| Crystal | Symmetry | Case | Method | Remark | Result | measured |
|---|---|---|---|---|---|---|
| In1 Mg2 Zn1 | No. 44 | - | SCAN | - | N(E) within ~0.4 eV of EF 0.338 states/eV per atom | - |
| B4 Co1 Cr4 Fe1 | No. 83 | - | SevenNet-l3i5 (machine-learned potential) | - | Hill shear modulus 131.5 GPa; VRH-averaged elastic modulus E 345.1 GPa; elastic tensor component C11 429.2 GPa; elastic tensor component C12 201.2 GPa; elastic tensor component C13 268.4 GPa; elastic tensor component C33 425.3 GPa | - |
| Mo4 Se7 Te1 | No. 156 | neutral Mo vacancy (site 1 of 4), 48-atom cell, from the pure elements | DFT (LDA) | doubtful: it includes the strain energy of another functional's geometry | formation energy E_f 3.59 eV | - |
| In4 S1 Se3 | No. 8 | two-dimensional (2D) nanosheet, 2 layers | PBEsol+D3 | doubtful | ionization potential (IP) 5.63 eV | - |
| Ga1 N2 Sc1 | No. 166 | (10-10) face, 5.4 Å film | HSE03 | doubtful: the cells may differ in a second way, such as a distortion that only some of them made, so their differences needn't come from the stated change | computed minimum direct band gap 1.500 eV | - |
| Ge1 N8 Si5 | No. 6 | neutral Si vacancy (site 4 of 5), 28-atom cell | DFT (PBE) | doubtful | maximum atom-resolved spin moment 0.591 μB | - |
| Ge4 S3 Te1 | No. 221 | - | DFT (PBE) | doubtful: the cell and its end members may not have kept one structure | mixing energy relative to GeS and GeTe in the Fm-3m structure 86.57 meV per atom | - |
| Cd3 Mg1 O6 Zn2 | No. 8 | - | DFT (PBEsol) | - | average volume per atom 13.9 A^3/atom | - |
| Ru3 Si1 V2 Zr3 | No. 174 | - | PW91 | doubtful: it includes the strain energy of another functional's geometry | mixing energy relative to ZrRuSi and ZrRuV in the P-62m structure 25.97 meV per atom | - |
| Mg1 N6 Si3 Zn2 | No. 8 | - | PET-OMAD-S+D3(BJ) (machine-learned potential) | - | Hill shear modulus 88.95 GPa; VRH-averaged elastic modulus E 229.3 GPa; maximum phonon frequency at Γ (simulation cell) 1029 cm^-1; mixing energy relative to ZnSiN2 and MgSiN2 in the R3m structure -8.538 meV per atom | - |
| hcp Cu | P63/mmc | (0001) surface, 10.3 Å film | WC | doubtful: it includes the strain energy of another functional's geometry | surface energy γ 1.60 J m-2 | Cu (fcc, Fm-3m): mean surface energy = 1.7 J/m² |
| Co1 Ta2 | No. 140 | (101) face, 5.8 Å film | DFT (PBE) | - | surface energy γ 2.79 J m-2 | - |
| Al1 As1 In2 P2 | No. 44 | (100) face, 6.2 Å film | DFT (PBE) | - | ionization potential (IP) 5.33 eV | - |
| La2FeCoSi2 | P-4m2 | Ge substituting for Si, 1 in 8 | PET-OMat-S (machine-learned potential) | - | substitutional energy 0.26 eV | - |
| Mn2 Ni1 Pd1 | No. 123 | (110) face, 4.1 Å film | vdW-DF-C09 | doubtful: it includes the strain energy of another functional's geometry | surface energy γ 2.28 J m-2 | - |
| rocksalt LiH | - | (110) face, 4.2 Å film | DFT (PBEsol) | - | slab thickness d between the centres of the outermost atoms 2.757 Å | - |